Simulation summary

Crystal & Space group & Method & Result \\
\hline
Ti3Si5C8 & Pm & MS1 & calculated widest DOS gap near the Fermi level E_F 1.420 eV; calculated energy gap between occupied and unoccupied states 1.420 eV \\
VB3 & C2/m & r2SCAN meta-GGA & smallest interatomic separation 1.734 Å \\